We ran LAK on r²SCAN geometries on an O atom (bonded to 2 In and 1 Zn; 3.68 Å from the defect) at two interstitial H from a split H2 (charge 0; as one H on metal and a hydroxyl; the metals nearest to either H are In at 1.8 Å, Zn at 2.3 Å, In at 2.6 Å, In at 2.8 Å and In at 3.2 Å) in In-Zn-O in the amorphous phase (In:Zn at. ratio 5:1) (remark: such values missed their lab check; a learned potential made the glass) and found that its electric quadrupole coupling constant C_Q of the O-17 nucleus is 2.38 MHz.

When substitutional W (WC) in C (Fd-3m) (charge 0, spin 1, about Td symmetry, nucleus: W with 12 C at 1.86 to 2.59 Å, part of the defect and with the most spin) is calculated with hybrid DFT (HSE06) (remark: transition-metal guests' couplings missed their lab check; much of the isotropic part may be the PAW potential's error; the PAW potential made test molecules' isotropic parts too large; the orbital term is left out, and may be large; the isotropic part lacks core polarization; in a test radical the isotropic part was over 25% off the all-electron value), the smallest-magnitude principal value of A(¹⁸³W) is -80.5 MHz, the ¹⁸³W A-tensor principal component with the second-largest absolute value is -80.5 MHz and the largest-magnitude principal value of the ¹⁸³W hyperfine tensor is -80.5 MHz.

When the reaction LaCl3(py)* + 3 H* (on O) → La vacancy holding 3 H + LaCl3(py)(g) (py = pyridine) at a top La atom (originally bonded to 6 O) on adsorbate-free hexagonal La2O3(0001) surface (1.20 nm^2 surface supercell) is calculated with HSE06-D3(BJ)//r²SCAN+rVV10 (remark: not checked against measurements; a state may be metastable), the etch product desorption energy is 5.05 eV.

When Na migration by the vacancy mechanism in NbSi2 (P6222) (on Si's site, paired with a vacancy of Si, rich limits set by the pure elements or spontaneous vacancies, ignoring other compounds) is calculated with PBEsol on r²SCAN geometries (remark: the same calculation in r2SCAN missed its lab check; diffusion in real samples may be far faster), the activation energy of diffusion with equilibrium vacancies, Nb-rich is 2.55 eV and the activation energy of diffusion with equilibrium vacancies, Si-rich is 3.54 eV.

We ran rev-vdW-DF2 on the band of the O-H stretch of hydrogen-bonded OH bonded to Si (the 3rd highest in wavenumber of 3 such; one mode per cell) at the reacting site after the step O-H* + SiMe3(NC4H8) → O-SiMe2(NC4H8)* + CH4 on amorphous SiO2 with 4.1 OH per nm² (1.5 nm² cell) (remark: not checked against measurements; one small patch, and a learned potential made the glass; the product may have lower forms) and found that its IR intensity per cell with the field normal to the surface is 240 km/mol.

We ran HSE06 on r²SCAN geometries on a Ga atom (bonded to 4 O; 3.63 Å from the defect) at interstitial H (charge -1; as H on metal; nearest metals Ga at 1.7 Å, Ga at 1.9 Å, Ga at 2.7 Å, Ga at 3.3 Å and Ga at 3.4 Å) in Ga-Zn-O in the amorphous phase (Ga:Zn at. ratio 5:1) (remark: such values missed their lab check; a learned potential made the glass; usually not the lowest form at this charge) and found that its ⁷¹Ga NMR quadrupolar coupling parameter C_Q is -8.8 MHz.

When an O atom (bonded to 4 Zn; 3.51 Å from the defect) at an O vacancy with one H 2.0 Å away (charge -1; as H on metal; the missing O was bonded to 1 In and 3 Zn; the metals nearest to the vacant site are In at 1.6 Å, Zn at 1.9 Å, Zn at 2.1 Å, Zn at 2.6 Å and Zn at 3.3 Å) in amorphous In-Zn oxide (In:Zn = 1:1) is calculated with DFT (r2SCAN) (remark: not checked against measurements; a learned potential made the glass; it may ionize in a larger cell; metals trap two of the electrons, and in HSE06 such forms are almost never as stable as charge +1; without the cell's charged background, about 0.2 eV higher per unit of positive charge; with the core hole its sign may differ), the initial-state oxygen 1s core-electron binding energy minus its mean value in the film without defects is -0.15 eV and the initial-state O 1s core-level binding energy shift relative to the same atom in the defect-free structure is -0.09 eV.

When polar orthorhombic (Pca21) HfO2 with Al on 6.25% of the cation sites and Mo on 3.12% of the cation sites (stress-free, one quasi-random Hf29Al2MoO64 cell, single domain, axis 1 the long one and 3 along the polarization as counted from fluorite) is calculated with r²SCAN+rVV10 (remark: not checked against measurements; uncertain, as one strain is very soft), the d33 is -2.4 pm/V, the d31 is -7.2 pm/V, the d32 is -2.1 pm/V, the d15 is -6.0 pm/V and the d24 is 7.7 pm/V.

We ran DD-r²SCAN on a Cu dopant on a Ti site (CuTi) in rutile TiO2 (P42/mnm) (N↑ − N↓ equivalent to 4 μB at q = +1 and 3 μB at q = 0) (remark: the same atoms are lower as another defect; depends on the cell's size; from an extrapolated curve; such values missed their lab check) and found that its energy released on relaxing charge state +1 from the equilibrium geometry of charge state 0 to its own is 1.12 eV and its S_HR in charge state +1, from the geometry of charge state 0 is 33.

When an O atom (bonded to 2 In and 2 Zn; 3.43 Å from the defect) at an O vacancy holding one H (charge +1; as H on metal; the missing O was bonded to 4 Zn; nearest metals Zn at 1.9 Å, Zn at 2.0 Å, Zn at 2.1 Å, Zn at 2.1 Å and Zn at 3.5 Å) in In-Zn-O in the amorphous phase (In:Zn at. ratio 1:5) is calculated with DFT (r2SCAN) (remark: such values missed their lab check; a learned potential made the glass), the electric quadrupole coupling constant C_Q of the O-17 nucleus is 1.43 MHz and the EFG asymmetry parameter η is 0.83.

When Ge on Si's site next to P on Si's site in beta-Si3N4 (P63/m) (net spin 1 μB at charge -2 and 0 μB at charge -3) is calculated with HISS (remark: it has rearranged away from the named sites; one charge is never the lowest (negative U); the pair isn't bound at some charges; this method missed its lab check), the (-2/-3) triple acceptor level above the valence band is 5.26 eV and the (-2/-3) triple acceptor level below the conduction band is 1.37 eV.

When S diffusion along the coincidence interface of Cu(111) with C-terminated 3C-SiC(-1-1-1) (13:9 coincidence cell, rotation angle 13.9°, SiC strained by -1.4% and -1.4%) is calculated with DFT (r2SCAN) (remark: this method missed its lab check; an idealized interface), the E_seg relative to the most stable bulk Cu site (negative = bound) is -1.04 eV.